Simulation summary

dissociation of adsorbed CCCHCCF into CCCHCC* and F* on Al-terminated θ-CuAl2(001); r²SCAN+rVV10//rev-vdW-DF2 (remark: not checked against measurements); reaction energy (each species adsorbed separately) -1.46 eV
aqueous cleavage of the Al-N bond of Al(OH)2(H2O)-NHAl(OH)2(H2O) (a cluster model of AlN) by H2O2 (keeping its O-O bond), 3 additional explicit water molecules, 1 M etchant, pathway in which the metal first binds the incoming group; r²SCAN-D4/SMD//B3LYP-D4 (remark: this method missed its lab check; the change with temperature is unreliable; the metal has fewer neighbors than in many solids, so may react far more easily than its film; the metal may hold too few waters; ωB97M-V's barriers on metals are below measured ones; forms with a further bridge, which can be much lower, were left out); log10 of the Eyring rate per bond in s⁻¹ (80 °C, 1 mol/L of etchant) 4.3